Task: estimate the result of a mean-field microkinetic model on optB88-vdW//rev-vdW-DF2 (worse than guessing on published processes) for thermal ALD of Ni2Al3 on Al-terminated Ni2Al3(10-11) from NiCp(NO), then Al(N(CH3)2)3, then H2 (doses: 10 Pa for 2 s then 100 Pa for 10 s then 100 Pa for 10 s, with 5 s purges) (remark: this model missed its lab check; growth from the precursor alone may be false; the model has no sink for the precursor's carbon, so any that stays limits growth; saturation is unsure, as dense layers rebuild the surface; no growth of Ni2Al3, with solid Al2O3 favoured; that may be false, as this functional puts deposition too far uphill).
Answer: net growth per cycle (GPC) of Al at 100 °C 0.00 atoms/nm² and net growth per cycle (GPC) of Ni at 100 °C 0.00 atoms/nm²